First-principles data

When the (100) orthorhombic AsBiSr₃ surface in Pmmn, #59 (9.6 Å thick film) is calculated with r2SCAN+SOC (remark: doubtful: it includes the strain energy of another functional's geometry), the surface energy per unit area is 0.71 J/m^2.

We ran r2SCAN+SOC on the Ga(Sc)⁰ defect (14-fold site) in rhombohedral GaRh₄Sc₃ in R3̄m, #166 (32-atom cell, μi = μi(pure element)) and found that its defect formation energy is 0.69 eV.

When the (100) orthorhombic CdPb₄S₅ surface in Immm, #71 (4.1 Å thick film) is calculated with HISS (remark: doubtful: the cells may differ in a second way, such as a distortion that only some of them made, so their differences needn't come from the stated change), the computed band gap Eg is 2.71 eV.

We ran hybrid DFT (HSE06) on tetragonal CoFe₃La₄N₄Sn₄ in I4̄2m, #121 and found that its largest on-site spin moment is 2.823 μB.

We ran DFT (r2SCAN) on orthorhombic GaN₈Sc₆Y in Pmm2, #25 and found that its a-axis lattice constant is 4.534 Å, its lattice constant b is 4.546 Å and its lattice constant c is 9.054 Å.

We ran PET-OMAD-S (machine-learned potential) on Pb substituting for In in Y6PtIn2 in P-62m (1 in 6) and found that its substitution energy is -0.38 eV.

When the (100) surface of Ag2Al in P4/nmm (7.1 Å film) is calculated with r2SCAN+SOC, the E_vac − EF is 3.94 eV.

We ran r2SCAN+SOC on the V(La)⁰ defect in monoclinic LaN₃TaZr in P2₁/m, #11 (24-atom cell, μi = μi(pure element)) (remark: doubtful: it includes the strain energy of another functional's geometry) and found that its defect formation energy is 3.61 eV.